First-principles data

Compound	Space group	Case	Method	Remark	Result
OH on Se's site in free-standing monolayer 1T-PtSe2	-	-	HSE06 hybrid DFT	-	highest stable charge 1 e; lowest stable charge -1 e
InAs (F-43m) with C on 6.25% of the As sites (1.1×10²¹ cm⁻³)	-	periodic array of neutral dopants, at the undoped r2SCAN+rVV10 lattice, no spin-orbit coupling	TASK on r²SCAN geometries	not checked against measurements	Fermi level below the valence band edge 0.275 eV; Fermi level below the conduction band edge 0.756 eV
a-In–Ga–Zn–O with cation ratio In:Ga:Zn = 1:3:2	-	Ga atom (bonded to 4 O; 3.37 Å from the defect) at an O vacancy holding one H (charge -1; as H on metal; the missing O was bonded to 1 Ga and 3 Zn; nearest metals Ga at 1.6 Å, Zn at 1.6 Å, Ga at 2.0 Å, Ga at 3.2 Å and Ga at 3.3 Å)	HSE06 on r²SCAN geometries	such values missed their lab check; a learned potential made the glass; it may ionize in a larger cell; metals trap two of the electrons, and in HSE06 such forms are almost never as stable as charge +1	quadrupole coupling C_Q of ⁷¹Ga -12.2 MHz
H3PO4-induced splitting of GeH2(SiH3)-SiH3 (SiGe model cluster) at its Ge–Si bond under aqueous conditions	-	3 additional explicit water molecules, 1 M etchant, direct pathway without adduct formation	LC-ωPBE-D3(BJ)/SMD//B3LYP-D4	this method missed its lab check; the change with temperature is unreliable; ωB97M-V's barriers for Ge and SiGe are far above those from measured etch rates	log10 of the Eyring rate per bond in s⁻¹ (80 °C, 1 mol/L of etchant) -17.0; log10 of the Eyring rate per bond in s⁻¹ (160 °C, 1 mol/L of etchant) -13.3
the aqueous cleavage of the Ge-Ge bond of Ge(OH)3-GeH3 (a cluster model of germanium) by water	-	3 further explicit waters, in pure water, associative path	r²SCAN-D4/SMD//B3LYP-D4	this method missed its lab check; ωB97M-V's barriers for Ge and SiGe are far above those from measured etch rates	Gibbs energy barrier at 25 °C (largest rise from the reactants or any minimum reached first) 143.3 kJ/mol; log10 of the Eyring rate per bond in s⁻¹ (25 °C, in pure water) -12.3
otherwise clean Ge(001)-2×1 in which the first atom's dimer partner is one Sb atom	-	reaction H* + H* → H2(g) (recombinative desorption) at neighbouring atoms of two dimers in one row (Ge-H and Ge-H), in-plane supercell area 2.56 nm²	transition-state theory on HSE06-D3(BJ)//r²SCAN+rVV10	r2SCAN+rVV10 missed its lab check on barriers	log10 of the rate constant of crossing the barrier in s⁻¹ (300 °C) -1.0; log10 of the rate constant of crossing the barrier in s⁻¹ (400 °C) 1.1; log10 of the rate constant of crossing the barrier in s⁻¹ (500 °C) 2.7
MgO	Fm-3m	Co on Mg's site, charge +1, no free-carrier scattering, 1e20 defects/cm³, 300 K, relaxation-time approximation	r²SCAN + T-matrix and Boltzmann transport	this method missed its lab check on dopants that give free carriers; the defect's scattering is probably a little low	phonon frequency (below which 50% of the heat is carried) 6.1 THz; phonon mean free path (below which 50% of the heat is carried) 35 nm
Zn_Al at the 180° (11-20) domain wall in wurtzite AlN	-	armchair inversion domain boundary, defect charge state -1, one defect per 107 Å² of wall area, wall kept planar as it moves	HSE06 on r²SCAN+rVV10 geometries	not checked against measurements	barrier for the same area of wall without the defect 2.017 eV
gas-phase reaction MoCl5 + cyclo[OSiH2OSiH2OSiH2OSiH2] → Mo(OSiH2OSiH2OSiH2OSiH2Cl)Cl4	-	second reactant: a molecular model of a siloxane ring of four Si; surface modeled: silica	r²SCAN-D4//ωB97X-D3(BJ)	not checked against measurements	activation enthalpy at 298 K (from separated reactants, doublet path) 46.8 kJ/mol
acid attack by aqueous H3O⁺ on the silicon nitride model cluster Si(NHSiH3)2(NH2)-NH2 with hydrolysis of its Si–N bond	-	3 extra explicit H2O, [etchant] = 1 M, associative pathway	DLPNO-CCSD(T)/CBS//B3LYP-D4 plus ωB97M-V/SMD solvation	this method missed its lab check; the change with temperature is unreliable; the vibrations don't confirm a saddle; ωB97M-V's Si-N barriers are far below those from measured etch rates	log10 of the Eyring rate per bond in s⁻¹ (80 °C, 1 mol/L of etchant) 9.2; log10 of the Eyring rate per bond in s⁻¹ (160 °C, 1 mol/L of etchant) 8.2
In–O bond cleavage in In(OH)2(H2O)-OIn(OH)2(H2O) (a cluster model of In2O3) by aqueous NH2OH attacking through its O atom	-	3 additional explicit waters, etchant concentration 1 mol/L, via initial coordination of the entering group to the metal	ωB97M-V/SMD//B3LYP-D4	this method missed its lab check; the metal has fewer neighbors than in many solids, so may react far more easily than its film; the metal may hold too few waters; ωB97M-V's barriers on metals are below measured ones; forms with a further bridge, which can be much lower, were left out	gas-phase electronic part of the Gibbs energy barrier at 25 °C 93.7 kJ/mol; continuum solvation part of the Gibbs energy barrier at 25 °C -39.7 kJ/mol; zero-point part of the Gibbs energy barrier at 25 °C -4.2 kJ/mol; thermal enthalpy part of the Gibbs energy barrier at 25 °C -0.6 kJ/mol; entropic (-TΔS) part of the Gibbs energy barrier at 25 °C 0.3 kJ/mol
gadolinium-doped wurtzite AlN (33.3% of cation sites)	-	(0001) film, biaxial strain ε = -2%, one quasi-random cation arrangement in an Al32Gd16N48 cell	r²SCAN+rVV10	this method missed its lab check	electromechanical coupling kt² 5.4 %